At the CCSD(T)//ωB97X-D3(BJ) level, Cl atom loss from gaseous CF2ClBr to form CF2Br (remark: not checked against measurements) shows a bond dissociation energy at 0 K of 3.41 eV.